Within r2SCAN+rVV10, initially clean anatase TiO2(101) after substitution of 0.9 O atoms per nm², each by 2 Br (simulation cell with a 1.16 nm² cross-section parallel to the surface) is found to have an average Bader charge, before surface modification, on surface Ti atoms that receive 1 added Br of 2.31 e, an average Bader charge on surface Ti atoms with 1 added Br, after surface modification of 2.27 e, a pre-modification average Ti–O back-bond distance (bonds that remain unbroken) at surface Ti sites that bind 1 added Br of 1.950 Å and an average backbond length to O after the modification for surface Ti bound to 1 of the added Br (intact backbonds only) of 1.944 Å.
Within r2SCAN+rVV10, initially bare amorphous HfO2, after adsorbing 7.5 HBr per nm² (1.20 nm² cell) (remark: a rebuilt layer, which a real surface needn't reach; one patch of a glass that a learned potential made) is found to have an average Bader charge, before surface modification, on surface O atoms that receive 1 added H of -1.32 e, an average Bader charge on surface O atoms with 1 added H, after surface modification of -1.33 e, a pre-modification average O–Hf back-bond distance (bonds that remain unbroken) at surface O sites that bind 1 added H of 2.124 Å and an average backbond length to Hf after the modification for surface O bound to 1 of the added H (intact backbonds only) of 2.224 Å.
Within r2SCAN+rVV10, rearranged amorphous SiO2 with free OH groups after adsorption of 2.8 HF/nm² (simulation cell with a 1.45 nm² cross-section parallel to the surface) (remark: a rebuilt layer, which a real surface needn't reach; one patch of a glass that a learned potential made) is found to have an average Bader charge before modification on lifted surface Si bonded to 1 added F of 3.35 e, a final mean Bader charge on lifted surface Si with 1 bonds to added F of 3.36 e, an average pre-modification Si–O bond distance over the unbroken backbonds of lifted surface Si coordinated to 1 added F of 1.627 Å and a ⟨d(Si–O)⟩ after modification (unbroken back bonds, lifted surface Si bound to 1 added F) of 1.618 Å.
Within r2SCAN+rVV10, I-adsorbed Cu(110) (θ = 11.2 I/nm², initially adsorbate-free surface) (simulation cell with a 0.72 nm² cross-section parallel to the surface) (remark: a rebuilt layer, which a real surface needn't reach) is found to have an average Bader charge before modification on lifted surface Cu bonded to 3 added I of 0.00 e, a final mean Bader charge on lifted surface Cu with 3 bonds to added I of 0.37 e, a mean Cu–Cu back-bond length before modification (intact bonds, lifted surface Cu bonded to 3 added I) of 2.518 Å and a post-modification mean bond distance of intact back bonds to Cu for lifted surface Cu coordinated by 3 added I of 2.519 Å.
Within r2SCAN+rVV10, initially bare Al(100), after adsorbing 6.3 Cl per nm² (1.27 nm² cell) (remark: a rebuilt layer, which a real surface needn't reach) is found to have an average Bader charge before modification on lifted surface Al bonded to 1 added Cl of 0.00 e.
initially bare β-Si3N4(10-10), after replacing 2 N by 3 O at 1.5 places per nm² (1.32 nm² cell) was studied in r2SCAN+rVV10 (remark: a rebuilt layer, which a real surface needn't reach), where its average Bader charge, before surface modification, on surface Si atoms that receive 1 added O equals 3.16 e, its average Bader charge on surface Si atoms with 1 added O, after surface modification equals 3.23 e, its pre-modification average Si–N back-bond distance (bonds that remain unbroken) at surface Si sites that bind 1 added O equals 1.747 Å and its average backbond length to N after the modification for surface Si bound to 1 of the added O (intact backbonds only) equals 1.738 Å.
Within r2SCAN+rVV10, initially bare wurtzite ZnO(10-10), after replacing 0.7 O per nm² by S (1.34 nm² cell) is found to have an average Bader charge, before surface modification, on surface Zn atoms that receive 1 added S of 1.27 e, an average Bader charge on surface Zn atoms with 1 added S, after surface modification of 1.16 e, a pre-modification average Zn–O back-bond distance (bonds that remain unbroken) at surface Zn sites that bind 1 added S of 1.959 Å and an average backbond length to O after the modification for surface Zn bound to 1 of the added S (intact backbonds only) of 1.956 Å.
Within r2SCAN+rVV10, O-adsorbed W(110) (θ = 7.1 O/nm², initially adsorbate-free surface) (simulation cell with a 0.85 nm² cross-section parallel to the surface) is found to have an average Bader charge, before surface modification, on surface W atoms that receive 1 added O of -0.07 e, an average Bader charge on surface W atoms with 1 added O, after surface modification of 0.37 e, an initial mean bond distance to back-bonded W neighbours, intact bonds, for surface W that takes up 1 added O of 2.717 Å and a mean W–W back-bond length after modification, intact back bonds of surface W bonded to 1 added O of 2.725 Å.
Within r2SCAN+rVV10, Ge(100)-p(2×2) + 7.8 Br/nm², adsorbed on the bare buckled-dimer surface (simulation cell with a 1.28 nm² cross-section parallel to the surface) (remark: a rebuilt layer, which a real surface needn't reach) is found to have an average Bader charge before modification on lifted surface Ge bonded to 2 added Br of 0.03 e, a final mean Bader charge on lifted surface Ge with 2 bonds to added Br of 0.82 e, a mean Ge–Ge back-bond length before modification (intact bonds, lifted surface Ge bonded to 2 added Br) of 2.532 Å and a post-modification mean bond distance of intact back bonds to Ge for lifted surface Ge coordinated by 2 added Br of 2.520 Å.
Within r2SCAN+rVV10, AlN(10-10), starting from the clean surface, with 4.3 N per nm² each exchanged for 3 Cl (simulation cell with a 0.93 nm² cross-section parallel to the surface) (remark: a rebuilt layer, which a real surface needn't reach) is found to have an average Bader charge, before surface modification, on surface Al atoms that receive 1 added Cl of 2.48 e, an average Bader charge on surface Al atoms with 1 added Cl, after surface modification of 2.49 e, a pre-modification average Al–N back-bond distance (bonds that remain unbroken) at surface Al sites that bind 1 added Cl of 1.868 Å and an average backbond length to N after the modification for surface Al bound to 1 of the added Cl (intact backbonds only) of 1.862 Å.
Within r2SCAN+rVV10, initially bare a-InGaZnO4 after replacement of 7.7 O/nm² with Cl (2 Cl per O replaced) (simulation cell with a 1.16 nm² cross-section parallel to the surface) (remark: a rebuilt layer, which a real surface needn't reach; one patch of a glass that a learned potential made) is found to have an average Bader charge, before surface modification, on surface In atoms that receive 1 added Cl of 1.93 e, an average Bader charge on surface In atoms with 1 added Cl, after surface modification of 1.89 e, a pre-modification average In–O back-bond distance (bonds that remain unbroken) at surface In sites that bind 1 added Cl of 2.140 Å and an average backbond length to O after the modification for surface In bound to 1 of the added Cl (intact backbonds only) of 2.148 Å.
H-passivated Si(110) slab, one H per top Si atom, with 4.8 HCl per square nanometre adsorbed on it (simulation cell with a 1.25 nm² cross-section parallel to the surface) was studied in r2SCAN+rVV10 (remark: a rebuilt layer, which a real surface needn't reach), where its average Bader charge before modification on lifted surface Si bonded to 2 added Cl equals 0.67 e, its final mean Bader charge on lifted surface Si with 2 bonds to added Cl equals 2.04 e, its mean Si–Si back-bond length before modification (intact bonds, lifted surface Si bonded to 2 added Cl) equals 2.344 Å and its post-modification mean bond distance of intact back bonds to Si for lifted surface Si coordinated by 2 added Cl equals 2.335 Å.
GaN(0001) with 75% of the surface Ga atoms terminated by OH and 25% by H2O, after adsorption of 3.8 HCl/nm² (simulation cell with a 1.05 nm² cross-section parallel to the surface) was studied in r2SCAN+rVV10 (remark: a rebuilt layer, which a real surface needn't reach; the polar slab has an unscreened field; the starting surface has a lower form), where its average Bader charge, before surface modification, on surface O atoms that receive 1 added H equals -1.26 e and its average Bader charge on surface O atoms with 1 added H, after surface modification equals -1.27 e.